Crystal  Symmetry  Case  Theory  Remark  Result
4Hc-TaSe$_{2}$  -  -  rev-vdW-DF2  -  ΔH$_{f}$ -0.81 eV/atom
Pd4 Rh1 Zn5  P4/mmm  +3% [001] uniaxial strain  HSE  -  density of states N(E) averaged over approximately E$_{F}$ ± 0.2 eV 0.216 states/eV per atom
Ag3 S1 Se3 Ta1  R3m  +2% biaxial strain parallel to (11$\bar{2}$0), zero out-of-plane strain  r²SCAN  -  directional harmonic mean hole mass ⟨1/m$_{h}$*⟩⁻¹ 0.733 mₑ; energy relative to the unstrained structure 3.481 meV/atom; ⟨σ$_{∥}$⟩ (tension positive) 0.945 GPa
P2 Si1 Zr6  P$\bar{6}$2m  -  BEEF-vdW  -  mean atomic volume 19.1 Å³ per atom
Bi1 Rb1 S1 Te1  R3m  -  GGA-PBEsol  without LO-TO splitting  highest Γ-point phonon frequency 205 cm⁻¹
Cr2 Ir1  Cmcm  -  mBEEF  doubtful: the average over energy may be far from the value at the Fermi level itself, and can even change the other way  density of states N(E) averaged over approximately E$_{F}$ ± 0.2 eV 1.070 states/eV per atom
Au4 Pd3 Ti2  C2/m  lattice fixed to that of Hf$_{2}$Pd$_{3}$Au$_{4}$  HISS+SOC  -  density of states N(E) averaged over approximately E$_{F}$ ± 0.2 eV 0.302 states/eV per atom
Al1 Lu1 S4 Zn1  I$\bar{4}$  -  GGA-PBEsol  -  Hill shear modulus 11.76 GPa; Hill Young's modulus E$_{H}$ 31.13 GPa; C$_{11}$ 109.2 GPa; C$_{12}$ 27.98 GPa; C$_{13}$ 24.09 GPa